DFT results

hydroxyl-covered (0001) face of alpha-Al$_2$O$_3$ bearing 15.3 bridged OH groups per square nanometre, surface O atom (bonded to H and 2 Al, and to Al of the adsorbate; level with the adsorbate-free surface's top heavy atom) beside the adsorbed product of the step O-AlMeCl* + O3 → O-AlCl(CH2-OOOH)* (earlier: AlMe2Cl monomer binds at O-H and loses Me as CH4), at a coverage of 0.73/nm² by r2SCAN+rVV10 (remark: the product may have lower forms) => bond length d(O-H) 0.97 angstrom, shortest O-Al bond distance 1.90 angstrom, largest bonded O–Al distance 2.03 angstrom, surface–adsorbate O–Al bond length 1.99 angstrom
hydroxylated hexagonal La2O3(0001), with 10.0 OH per nm², surface O atom (bonded to H and 2 La, and to Al of the adsorbate; donating an H bond to O; 0.2 Å above the adsorbate-free surface's top heavy atom) beside the adsorbed product of the step O-H* + AlMe2Cl → O-AlMeCl* + CH4, coverage 0.83 per nm² by r2SCAN+rVV10 (remark: one of several forms of this termination; the surface is metastable, as it has a lower form; the product may have lower forms) => bond length d(O-H) 0.98 angstrom, shortest O-La bond distance 2.60 angstrom, largest bonded O–La distance 2.83 angstrom, surface–adsorbate O–Al bond length 1.79 angstrom, hydrogen-bond distance from the donated H to the O acceptor 1.86 angstrom